## C DB (three Si back bonds) with the DB atom replaced by B near the interface of SiO$_{2}$ on the (0001) and (000-1) faces of 4H-SiC, 1.0 Å deep in 4H-SiC, interface 2, C-face (000-1) 4H-SiC/SiO$_{2}$
HSE06 results
remark: one site in one model; shallow levels aren't counted
stable charge with the Fermi level at the VBM of 4H-SiC: 1 e
stable charge with the Fermi level at the CBM of 4H-SiC: -1 e